formula	space group	method	result
V2CrPd	P4/mmm	r²SCAN	resistivity times mean free path along worst axis 15.8 ×10⁻¹⁶ Ω m²; spin polarisation of current -8 %
Ga3 Mg2	P4/mbm	r²SCAN	resistivity times mean free path along worst axis 10.5 ×10⁻¹⁶ Ω m²
Rh4PtZn2Ga	P4/mmm	r²SCAN	resistivity times mean free path along worst axis 10.3 ×10⁻¹⁶ Ω m²
Au3 Er1	Pmmn	r²SCAN	resistivity times mean free path along worst axis 20.3 ×10⁻¹⁶ Ω m²
Ir1 Nb1 Rh1 Ta1	I-4m2	r²SCAN	resistivity times mean free path along worst axis 10.4 ×10⁻¹⁶ Ω m²
Ag1 Au3 Ge4 La2	P-4m2	r²SCAN	resistivity times mean free path along worst axis 35.9 ×10⁻¹⁶ Ω m²
Ga1 Ir2 Zr1	I4/mmm	r²SCAN	resistivity times mean free path along worst axis 63.1 ×10⁻¹⁶ Ω m²
Fe3 Pt1 Ta2	P63/mmc	r²SCAN	resistivity times mean free path along worst axis 23.1 ×10⁻¹⁶ Ω m²